Compound, Symmetry, Case, Functional, Remark, Result
wurtzite ZnO, #186, "Pb(Zn), spin magnetic moments of 1 and 0 μB in charge states +1 and 0, respectively", DFT (r2SCAN), -, "mass-weighted lattice relaxation ΔQ between the +1 and 0 charge states 1.81 amu^½ Å; max. atomic displacement, +1/0 0.20 angstrom"
monoclinic HfO2, -, "Vac(O)-Ca(Hf) pair, on O bonded to 3 Hf at 2.08 Å on average, magnetization 0 μB per cell at charge +2 and 1 μB per cell at charge +1, not the lowest-energy form at charge +2", HISS, may be a broken-symmetry spin state; one charge is never the lowest (negative U), "mass-weighted lattice relaxation ΔQ between the +2 and +1 charge states 3.62 amu^½ Å; max. atomic displacement, +2/+1 0.16 angstrom"
4H-SiC, -, "Ru(i), spin magnetic moments of 0 and 1 μB in charge states +2 and +1, respectively", HISS, -, "mass-weighted lattice relaxation ΔQ between the +2 and +1 charge states 1.05 amu^½ Å; max. atomic displacement, +2/+1 0.10 angstrom"
zinc-blende SiGe, -, "H(i)-C(Si) pair, ordered compound, not a random alloy, M_tot(q = 0) = 1 μB, M_tot(q = -1) = 0 μB, q = -1 in a local, not global, energy minimum", hybrid DFT (HSE06), the same atoms are lower as another defect, "mass-weighted lattice relaxation ΔQ between the 0 and -1 charge states 2.81 amu^½ Å; max. atomic displacement, 0/-1 0.26 angstrom"